Compound & Space group & Theory & c44 [GPa] & VRH Poisson's ratio & Isotropic aggregate V_P [km s⁻¹] & Transverse acoustic velocity v_T in polycrystalline form [km s⁻¹] & Debye temperature derived from elastic moduli [K] \\
\hline
BaAu3Ga4 & P4/mmm, tetragonal & PET-OMat-S (machine-learned potential) & 20.37 & 0.366 & 3.012 & 1.383 & 164.6 \\
Zn5S4Se & R3m, rhombohedral & Stillinger-Weber (force field) & 25.35 & 0.353 & 5.237 & 2.499 & 306.1 \\
CrTiMoN3 & P3m1, trigonal & PET-OMat-S (machine-learned potential) & 112.6 & 0.341 & 7.337 & 3.602 & 568.8 \\
Be2Zn3Se2Te3 & R3m, rhombohedral & PET-OMAD-S (machine-learned potential) & 25.45 & 0.286 & 4.226 & 2.312 & 268.3 \\